PBEsol run on BaSbAs (P21/m) finished: energy of formation = -0.81 eV/atom
PET-OMat-S (machine-learned potential) run on Al2In2PAsSb2 (Amm2) finished: energy of formation = -0.21 eV/atom
HSE06 run on Ba2CdZnO2S2 (P3m1) finished: energy of formation = -1.84 eV/atom
PET-MAD-S 1.6 (machine-learned potential) run on Pb8Se3S5 (P2/m) finished: energy of formation = -0.69 eV/atom
HSE06 run on Hf2Co3Ge (hafnium cobalt germanide) (P63/mmc) (remark: doubtful: it includes the strain energy of another functional's geometry) finished: energy of formation = -0.18 eV/atom
OFR2 run on La2Ir2RhHg intermetallic (C2/m) (remark: doubtful: it includes the strain energy of another functional's geometry) finished: energy of formation = -0.55 eV/atom
PET-OMat-S (machine-learned potential) run on Ta3Fe3Co5Sn intermetallic (Cm) finished: energy of formation = -0.16 eV/atom
PET-OMat-S (machine-learned potential) run on Fe2AlB2 (iron aluminum boride) (P4/mbm) finished: energy of formation = -0.35 eV/atom
PBEsol run on Ti5Ru7 intermetallic (P-3m1) finished: energy of formation = -0.26 eV/atom
WC run on ZrPt4Hg4 intermetallic (I4/mmm) (remark: doubtful: it includes the strain energy of another functional's geometry) finished: energy of formation = -0.23 eV/atom
PBEsol run on MgCuHfO4 (magnesium copper hafnium oxide) (Imma) finished: energy of formation = -2.38 eV/atom
PET-OMAD-S (machine-learned potential) run on Ta3Nb5N8 (tantalum niobium nitride) (P-6m2) finished: energy of formation = -1.32 eV/atom
PBEsol+D3 run on Ba2CaGa2P4 (barium calcium gallium phosphide) (C2/m) (remark: doubtful: it includes the strain energy of another functional's geometry) finished: energy of formation = -0.97 eV/atom
r2SCAN run on La8As2PNS3 (C2/m) finished: energy of formation = -1.89 eV/atom
HSE06 run on HfZr3N4 (P4/mmm) (remark: doubtful: it includes the strain energy of another functional's geometry) finished: energy of formation = -1.83 eV/atom
MACE-MPA-0 (machine-learned potential) run on TiAl2Cu2 intermetallic (R-3m) finished: energy of formation = -0.17 eV/atom